First-principles data

[r2SCAN meta-GGA] Mo (Im3̄m, No. 229), ordered alloy with ruthenium at a site fraction x = 1/16 on the molybdenum sublattice, neutral Mo15Ru cell of symmetry Pm-3m, in tension along [100], other stresses relaxed: distance between the Mo-Mo neighbours that the load stretches most (at 11.2% tensile strain) = 3.551 Å, distance between the Mo-Mo neighbours that the load stretches most (at 12.5% tensile strain) = 3.601 Å, distance between the Mo-Mo neighbours that the load stretches most (at 13.8% tensile strain) = 3.647 Å, distance between the Mo-Mo neighbours that the load stretches most (at 15% tensile strain) = 3.672 Å